Q: What does r2SCAN+rVV10 give for Cd2GeS4 in I-42m?
A: The mean atoms-in-molecules (AIM) charge on Cd is 0.95 e, the mean atoms-in-molecules (AIM) charge on Ge is 1.44 e and the mean atoms-in-molecules (AIM) charge on S is -0.83 e.

Task: estimate the r2SCAN shifted to the HSE06 gap with spin–orbit coupling result for Cs2PbMgBr6 in Fm-3m.
Answer: static refractive index n(0) 1.93, high-frequency dielectric constant 3.71, refractive index n (λ = 589 nm) 2.01, Vd 15, direct optical absorption onset E_onset at 1 μm⁻¹ 3.73 eV and theoretical optical absorption onset relative to Eg 0.30 eV

Task: estimate the r²SCAN result for Sr2AgSbO6 in P21/c.
Answer: occupation n_4d per Ag atom 9.1, occupied Ag 4d band center relative to the valence band maximum -3.96 eV, occupation n_5s per Sb atom 0.7, occupied Sb 5s band center relative to the valence band maximum -7.52 eV, occupation n_5p per Sb atom 1.0 and occupied Sb 5p band center relative to the valence band maximum -4.06 eV

Q: What does r²SCAN give for Ba2Mg4InGe3 in P-4m2?
A: The modulus of the indium nuclear quadrupole coupling e²Qq/h is 424 MHz and the highest ν_NQR(In) is 70.7 MHz.